Simulation summary

At the r2SCAN meta-GGA level, interstitial Ni in amorphous La2Hf2O7 (charge state q = +1, lowest-energy site per supercell, averaged over supercells) (remark: a learned potential made the glass) shows a net Bader charge of Ni of 0.68 e and a M_tot of 1 μ_B.
At the harmonic transition-state theory on optB88-vdW//rev-vdW-DF2 level, the reaction Ni(dmap)2* → Ni(CH3N(CH3)CHCH(CH3)O)(dmap)* + H* on Ni/Si-terminated NiSi(111) precovered with 5.2 Cl per nm² (1.54 nm² cell, dmap: 1-dimethylamino-2-propoxide) (remark: the same calculation in rev-vdW-DF2 missed its lab check on clean surfaces' barriers; the layer rearranges into a higher form than its reference, and a lower one may exist; the search may have missed a lower arrangement of the layer; may be too fast, as any rise to the separated fragments isn't counted) shows a decadic logarithm of the forward rate coefficient in s⁻¹ at 200 °C of 1.6, a decadic logarithm of the forward rate coefficient in s⁻¹ at 300 °C of 3.6, a decadic logarithm of the forward rate coefficient in s⁻¹ at 400 °C of 5.0 and a log10 of the reactive sticking coefficient at 300 °C, neglecting site blocking by the layer of 0.0.
According to HSE06 hybrid DFT, Ga on P's site in zinc-blende GaP (F-43m) (charge +1, spin 3/2, about Td symmetry, nucleus: Ga with 3 P at 2.34 Å and 1 Ga at 2.54 Å, 2.54 Å from the atom with the most spin, mean of 4 alike) (remark: the ground state is unsure; the isotropic part lacks core polarization) has an isotropic hf interaction constant a of ⁶⁹Ga of 64.9 MHz and a ⁶⁹Ga anisotropic hyperfine parameter b (A∥ = a + 2b) of 23.7 MHz.
At the r²SCAN-D4//ωB97X-D3(BJ) level, the gas-phase ion-pair formation e⁻ + ZrPh(OMe)3 → Zr(OMe)3⁺ + Ph⁻ + e⁻ (remark: not checked against measurements) shows a thermodynamic threshold energy at 0 K of 8.26 eV.
According to HSE06 hybrid DFT, a N_3≡Ge configuration, Ge substituting for the dangling-bond Ga, near the interface of SiO2 on the polar Al0.25Ga0.75N faces (0.6 Å inside Al0.25Ga0.75N from interface 1, where its (0001) metal face meets SiO2) (remark: one site in one model) has a M_tot (spin) for charge state -1 of 1 μ_B, a minimum bond length at the Ge atom (Ge–N bond), charge state -1 of 2.020 Å, an IAO charge on the germanium atom (q = -1) of 0.66 e and a Hirshfeld spin population of the most spin-polarized atom, Ga, charge state -1 of 0.52 μ_B.
At the ωB97M-V/C-PCM//B3LYP-D4 level, the aqueous cleavage of the Si-O bond of Si-OH at a bridgehead of the cage Si(OSiH2O)3SiH (a cluster model of SiO2) by acid hydrolysis with H3O⁺ (explicit solvation by 3 further H2O, 1 mol dm⁻³ etchant, by an associative mechanism) (remark: this method missed its lab check; in ωB97M-V/SMD it lies below a neighboring minimum, so is no barrier from that side; probably too high, as the hydronium must stay beside the bond) shows a ΔG‡(TS1) vs. separated reactants (Si–O formation + H transfer, 25 °C) of 84.3 kJ mol⁻¹ and a Gibbs free energy of TS2 (Si–O bond cleavage with H transfer) relative to the separated reactants at 25 °C of 86.1 kJ mol⁻¹.
According to ωB97M-V/SMD//B3LYP-D4 with no outer waters, [Ce(H2O)8]³⁺(aq) + CO3²⁻(aq) ⇌ [Ce(CO3)(H2O)7]⁺(aq) + H2O (ligand, in any protonation state: carbonate) (remark: this method missed its lab check; the method's mean absolute error on like measurements is 9.3 log units) has a log K for binding at 25 °C of 18.4 and a Δ_rG⦵(25 °C) of -104.8 kJ mol⁻¹.
According to HSE06 hybrid DFT, Y(Hf)–Mg(Hf) in baddeleyite-type hafnium(IV) oxide (charge 0, spin 1/2, about C1 symmetry, nucleus: Y with 7 O at 2.16 to 2.39 Å, part of the defect, 3.23 Å from the atom with the most spin) (remark: the isotropic part lacks core polarization) has a smallest-magnitude principal value of the ⁸⁹Y hyperfine tensor of 0.02 MHz, a ⁸⁹Y principal hyperfine coupling constant (intermediate in magnitude) of 0.19 MHz and a ⁸⁹Y HFC principal value (largest in magnitude) of -2.33 MHz.
At the HSE06 hybrid DFT level, a C vacancy near the interface of nitrided SiO2 on the polar faces of 4H-SiC (6.4 Å into the 4H-SiC from interface 1, the Si face, (0001), of 4H-SiC against nitrided SiO2, at a site bonded to 4 Si) (remark: one site in one model; shallow levels aren't counted) shows a lowest-formation-energy charge state with the Fermi level at the valence band edge of 4H-SiC of 2 e and a q(E_F = E_C), 4H-SiC of -2 e.
According to optB88-vdW on rev-vdW-DF2 geometries, an ordered monolayer of the thiol C7H8S (R-SH → RS* + ½ H2, R = benzyl) on bare Cu(100) surface (3.94 molecules/nm², 2 per cell) (remark: this kind of calculation missed its lab check; without the metal adatoms that real thiolates bind; such changes were mostly too negative; noisy by about 0.05 eV) has a ΔΦ of -1.35 eV.
At the RPBE//rev-vdW-DF2 level, surface reaction Al(C2H5)2(CH3O)* → Al(C2H5)2* + CH3O* over Al-terminated D0_23-ZrAl3(110) (remark: a reactant or product has no intact minimum) shows an energy barrier for the surface reaction from the adsorbed initial state of 0.53 eV and an apparent activation barrier, referenced to the gas-phase reactant of -0.32 eV.
At the DFT (PBEsol) level, the band of the O-H stretch of hydrogen-bonded OH bonded to Si (the lower in wavenumber of 2 such; one mode per cell) at the reacting site before the step O-H* + SiMe3(NC4H8) → O-SiMe2(NC4H8)* + CH4 on a-SiO2 (4.1 OH/nm²) (cell area 1.5 nm²) (remark: not checked against measurements; one small patch, and a learned potential made the glass) shows an IR intensity per cell from the dynamic dipole normal to the surface of 21 km/mol.
At the CCSD(T)//ωB97X-D3(BJ) level, e⁻ + Ru(allyl)I(CO) → RuI(CO)⁺ + allyl + 2 e⁻ (gas-phase DI) (remark: not checked against measurements; some of this molecule's thresholds have a large triples correction) shows a thermodynamic threshold energy at 0 K of 11.63 eV.
At the PBEsol on rescaled r²SCAN geometries level, a freestanding [001]-oriented nanowire, 0.58 nm in diameter, of hafnium disilicide (Cmcm, orthorhombic) (6 atoms per unit cell, composition Hf2Si4, T = 300 K, transport along the wire axis) (remark: not checked against measurements) shows a ballistic Landauer conductance of 5.00 G₀, a ballistic conductance per unit cross-sectional area of 1.47 ×10¹⁵ S/m², a Sharvin conductance per unit area relative to the bulk value of 3.48 and a σ/σ_bulk (same constant τ) of 2.78.
According to ωB97M-V/SMD//B3LYP-D4, the second saddle point along the reaction coordinate for Ge–Si cleavage by OH⁻ in water (SiGe modeled as a GeH2(SiH3)-SiH3 cluster) (6 further explicit waters, etchant at 1 mol/L, direct path with no adduct; at this point: H transfer) has an intrinsic atomic orbital (IAO) charge on the Ge center of 0.63 e and an IAO charge on the leaving Si of 0.07 e.
At the HSE06 hybrid DFT level, V_O in a-In-Ta-O (In:Ta = 5:1) (site-averaged (3 sites), O site coordinated by 3 In + 1 Ta, E_F = E_CBM, reference ½O2) (remark: a learned potential made the glass; not checked against measurements; single trapped electrons weren't searched, and may be lower in hybrids) shows an E_form, charge state +2 of 2.05 eV.